First-principles data

ωB97X-D3(BJ) gives the gas-phase protolysis RhCp(CO)2 + CH3SH → Rh(CH3S)(CO)2 + CpH a r_Rh–S (new bond in product 1) of 2.26 Å, a Rh-S Mayer BO (bond formed, product 1) of 0.79, a Rh Hirshfeld charge (first product) of 0.16 e, a length of the newly formed H–C bond in the second product of 1.11 Å and a BO_Mayer(H–C) of the new bond in product 2 of 0.92.